formula  space group  method  spin canting angle [deg]  weak FM moment per magnetic site [Bohr magnetons]
orthorhombic CrSbO3  Pnma  r2SCAN+U with spin-orbit coupling  3.60  0.181